DFT results

formula; system; functional; remark; mean ΔE_rxn from zero up to this coverage [eV]
initially bare rutile SnO2(110), after adsorbing 14.0 H per nm²; reaction H(g) → H(surface), 1.29 nm² cell; HSE06//r²SCAN+rVV10; "not checked against measurements; a rebuilt layer, which a real surface needn't reach; electrons probably enter the slab's conduction band, so it's sensitive to the cell and method; sensitive to the slab's thickness"; -2.77
HfN(100) slab, initially bare, with F surface coverage of 2.5 atoms per square nanometre; reaction F(g) → F(surface), 0.81 nm² supercell; r²SCAN+rVV10; not checked against measurements; -6.39
reconstructed hydroxylated tetragonal SrTiO3(001), SrO-terminated, with OH bridging two Sr and lattice OH, after adsorbing 5.0 HCl per nm²; reaction HCl(g) → HCl(surface, split or whole), 1.21 nm² supercell; RPA@PBEsol//r²SCAN+rVV10; "not checked against measurements; a rebuilt layer, which a real surface needn't reach"; -1.60
initially clean beta-Si3N4(10-10) after adsorption of 0.8 × 10¹⁴ HBr molecules/cm²; reaction HBr(g) → HBr(surface, split or whole), 1.32 nm² supercell; r²SCAN+rVV10; "not checked against measurements; a rebuilt layer, which a real surface needn't reach"; -4.20